First-principles data

According to HSE06, Th3P4-type Sm₃S₄ (same cell size and shape as La₃S₄) has a theoretical band gap Eg of 0.0 eV.
According to r²SCAN, ZrRuFeSn (space group F4̄3m, no. 216) has a polycrystalline Poisson's ratio ν (Hill average) of 0.263, a speed of sound (longitudinal, polycrystalline) of 5.981 km/s, a S-wave velocity of the polycrystalline material of 3.391 km/s and a Debye temperature from elastic constants of 446.4 K.
At the PBEsol level, Sr2Pd2Ag (space group P4/mbm) shows a bulk modulus B0 of 55 GPa.
According to MS0, BiScOS2 (space group P4/nmm) (remark: doubtful) has a directional harmonic mean hole mass ⟨1/mh*⟩⁻¹ of 1.533 m0.
At the HSE06 level, C₄H₇BrINSe₂ (space group Cc, no. 9) shows a theoretical Eg^dir of 3.400 eV.
According to mBEEF, MgBeSi₂As₄ (space group I4̄, no. 82) ((001) biaxial strain, ε = -3%) has a directional harmonic mean hole mass ⟨1/mh*⟩⁻¹ of 0.292 m0, an E(ε) − E(0) of 15.48 meV/atom and an average in-plane stress (tensile positive) of -4.047 GPa.
At the rev-vdW-DF2 level, Sr₃Bi₂Se₆ (space group R3̄m, no. 166) shows a theoretical Eg^dir of 0.609 eV.
At the r²SCAN level, YCo₂Zn (space group Pmma, no. 51) shows an average volume per atom of 16 Å^3/atom.
According to vdW-DF-cx, La2NiO4 (space group I4/mmm) (remark: not the ground state) has a density of states within about 0.2 eV of the Fermi energy of 0.238 states/eV per atom, a spin polarization near the Fermi level of -19.46 % and a largest atomic spin magnetic moment of 0.659 μB. As measured, La2NiO4 (phase not stated) has an ordered moment of 1.68 μB (for Ni, neutron diffraction).
At the PBEsol level, VCrIr₆ (space group P4/mmm, no. 123) (remark: without LO-TO splitting) shows a highest Γ-point phonon frequency of 253 cm⁻¹.
At the LDA level, Mn2PdNi3 (space group P2/m) shows a density of states within about 0.2 eV of the Fermi energy of 1.022 states/eV per atom, a spin polarization near the Fermi level of 7.04 % and a largest atomic spin magnetic moment of 3.405 μB.
At the PET-MAD-S 1.6 (machine-learned potential) level, Fr₂NaLiSe₂ (space group P4̄m2, no. 115) shows a formation energy of -1.3 eV per atom.
According to LDA, BaPdNiAl₅ (space group Imm2, no. 44) (remark: doubtful: it includes the strain energy of another functional's geometry) has a formation energy of -0.6 eV per atom.
According to PBEsol, Cu₃AsS₃Se (space group Cm, no. 8) ((010) biaxial strain, ε = -1.5%) has a density of states within about 0.2 eV of the Fermi energy of 0.219 states/eV per atom, an E(ε) − E(0) of 3.680 meV/atom and an average in-plane stress (tensile positive) of -2.010 GPa.
At the SCAN level, a nanosheet of Sn₂SSe (remark: doubtful) shows an average electron effective mass of 0.15 m0.
According to BEEF-vdW, MgPb3Se2Te2 (space group Cmmm) has an average volume per atom of 31 Å^3/atom.
According to HISS, MoNbS4 (space group Pmmn) has a theoretical band gap Eg of 0.0 eV.
According to HSE06, CrIr₇ (space group Fm3̄m, no. 225) ((111) biaxial strain, ε = +3%) has a theoretical band gap Eg of 0.0 eV.
According to PBEsol, ZrIr₂Co (space group P4/mmm, no. 123) ((100) biaxial strain, ε = -1.2%) has a ⟨vF⟩ of 4.003 10⁵ m/s, an E(ε) − E(0) of 5.817 meV/atom and an average in-plane stress (tensile positive) of -5.213 GPa.
According to PBEsol, AuAgC₄P₄ (space group P2/c, no. 13) has an average electron effective mass of 0.61 m0.
At the PET-MAD-S 1.6 (machine-learned potential) level, TaNbAs2 (space group Pc) shows a formation energy of -0.7 eV per atom.
At the PBEsol+DMFT level, 2H-NbS₂ (space group P6₃/mmc, no. 194) (under uniaxial strain of -2% in the [112̄0] direction) shows a long-time d-shell moment in the paramagnet (maximum over sites) of 0.221 μB, a largest instantaneous d-shell magnetic moment of 1.689 μB and a quasiparticle mass renormalisation of 1.163.
At the N12 level, KMoOsO₆ (space group P3̄1m, no. 162) (remark: doubtful: it includes the strain energy of another functional's geometry) shows a configurational energy (P312 ordering taken as zero) of -38.00 meV/atom.
According to PBEsol, Ti₇W₅ (space group Cmmm, no. 65) ((001) biaxial strain, ε = +1.5%) has an average volume per atom of 16 Å^3/atom.
According to AM05, SrAg₃Ga₂ (space group P6/mmm, no. 191) (remark: without LO-TO splitting) has a highest Γ-point phonon frequency of 196 cm⁻¹.
According to optB86b-vdW, WAu₂ (space group P6/mmm, no. 191) has a density of states within about 0.2 eV of the Fermi energy of 0.997 states/eV per atom and a ⟨vF⟩ of 2.816 10⁵ m/s.
At the MACE-MPA-0 (machine-learned potential) level, V₅CrMn₆ (space group Immm, no. 71) shows a shear modulus (VRH average) of 95.69 GPa, a Young's modulus (Voigt–Reuss–Hill average) of 251.0 GPa, a polycrystalline Poisson's ratio ν (Hill average) of 0.312, a speed of sound (longitudinal, polycrystalline) of 6.861 km/s, a S-wave velocity of the polycrystalline material of 3.589 km/s and a Debye temperature from elastic constants of 524.2 K.
At the rVV10 level, SbBSe (space group R3̄m, no. 166) shows a density of states within about 0.2 eV of the Fermi energy of 0.154 states/eV per atom.
According to SevenNet-l3i5+D3(BJ) (machine-learned potential), CIN (space group Pmmn, no. 59) (remark: doubtful: it relaxed to a cell whose proportions differ from the given one's by over 8%) has a formation energy of 0.3 eV per atom. Measurements on CIN (R3m) find a formation enthalpy of 39.71 kcal/mol (298 K).
According to r²SCAN, CsB₃S₅ (space group P1, no. 1) has an average electron effective mass of 1.10 m0.
At the PBEsol level, Fe₅Si (space group P6̄2m, no. 189) ((0001) biaxial strain, ε = +1%) (remark: doubtful) shows an E(ε) − E(0) of 3.499 meV/atom.
At the r²SCAN level, ScSbSTe₂ (space group Imm2, no. 44) shows an average volume per atom of 31 Å^3/atom.